KSrScSi2O7 (P21/c) was studied in r2SCAN shifted to the HSE06 gap, where its refractive index at 589 nm for light polarized nearly perpendicular to the ab plane equals 1.70, its refractive index at 589 nm for light polarized along b equals 1.72 and its n (λ = 589 nm, E at 5° to a) equals 1.74.

C16H14N2O (P21/m) was studied in r2SCAN+rVV10, where its effective mass of holes in the b direction equals 1.3 m_e.